DFT results

compound & space group & case & method & remark & result \\
\hline
Cd3ZnSTe3 & R3m & - & AM05+U & - & conduction-band effective mass 0.07 m_0 \\
AuRb$_2$Cl & Cmcm, #63 & +2.4% strain along [010], no Poisson relaxation & DFT-PBEsol & - & min. optical phonon freq. at Γ (imag. as negative) 23.69 cm⁻¹ \\
ordered AuScSe$_{0.5}$S$_{1.5}$ & Cm, #8 & - & DFT-HSE06 & - & calculated lowest direct band-gap energy E$_{dir}$ 2.280 eV \\
ZrSi$_2$O$_6$ & C2/m, #12 & - & DFT-r2SCAN & - & min. optical phonon freq. at Γ (imag. as negative) 121.3 cm⁻¹; average ε$_∞$ 3.779; isotropically averaged refractive index n(λ → ∞) 1.944 \\
CuAgAsO$_4$ & I-4, #82 & - & HISS & doubtful: it relaxed to a cell whose proportions differ from the given one's by over 8%; without LO-TO splitting & highest Γ-point phonon frequency 884 cm⁻¹ \\
PtIrNiMn & Pmmm, #47 & - & PET-OMat-S (machine-learned potential) & - & bulk modulus B$_0$ 191 GPa \\
HgZn3Se2Te2 & P3m1 & +1.5% uniaxial strain along [11-20] & DFT-r2SCAN & - & ΔE vs. the undeformed cell 1.037 meV atom⁻¹; uniaxial stress σ (positive in tension) 0.815 GPa \\
InCu$_6$Mg & P-6m2, #187 & - & PET-OMAD-S (machine-learned potential) & - & C$_{44}$ 40.61 GPa; Poisson's ratio ν$_H$ in the Hill approximation 0.347; longitudinal sound speed in the polycrystalline material 4.515 km/s; transverse acoustic velocity v$_T$ in polycrystalline form 2.187 km/s; Θ$_D$ (elastic) 309.0 K \\